DFT results

Mo-doped monoclinic ZrO$_{2}$ (P21/c) with 12.5% of cation sites doped and charge-compensating cation vacancies on 6.25% of cation sites, zero pressure, one Zr$_{26}$Mo$_{4}$O$_{64}$ SQS
functional: r²SCAN+rVV10
average Z*$_{Born}$(Mo): 5.97 e
average Z*$_{Born}$(Zr): 5.41 e
average Z*$_{Born}$(O): -2.57 e